Simulation summary

Crystal; Space group; Theory; Cell volume per atom [Å³ per atom]
Zn2SiGeP4; Pm; PET-OMAD-S (machine-learned potential); 19.4
MgCd2ZnO4; Cmmm; BLYP+D3; 12.5
Hf6CoPd2; Amm2; GGA-PBEsol; 18.5
Y3PdAg2; P-3m1; r²SCAN; 23.0
GaAl3N3As; Pm; SevenNet-l3i5 (machine-learned potential); 13.5
BeHg3S4; Amm2; GGA-PBEsol; 22.3
Sr4Ca3Au2; C2/m; GGA-PBEsol; 37.8
Cs2AgCuBr6; I4/mmm; r2SCAN+SOC; 32.1
NaTiIrSn; F-43m; GGA-PBEsol; 16.5
Bi2SbTe; R-3m; GGA-PBEsol; 31.8
Co2Hf3Ge4; C2/m; r²SCAN; 15.9
HfZrIr4; F-43m; r²SCAN; 16.7
Nb3Fe; P4/mmm; MACE-MPA-0 (machine-learned potential); 16.6
Sc8AsP3Sb4; I4/mmm; MACE-MPA-0 (machine-learned potential); 22.5
Nb6Cr7; R-3m; SevenNet-0 (machine-learned potential); 14.9
Cu2SnS2Se; Cmc21; r²SCAN; 21.0
Ta2S3; P21/m; PET-OMAD-S (machine-learned potential); 17.1
Ba2SiSe2S3; Cm; r²SCAN; 28.8
Mn2Pd12BiSb; I4/mmm; PET-OMat-S (machine-learned potential); 16.1
RbTl3La2In2O8; C2/m; HSE; 17.5
Ta2Co3Ni3Al4; I4/mmm; r²SCAN; 12.3
Au4As4Se3S; P1; HSE06+D3; 23.0
Cs2TaBr4I2; I4/mmm; MACE-MPA-0 (machine-learned potential); 41.6
AgAlSiSe4; I-4; GGA-PBEsol; 23.7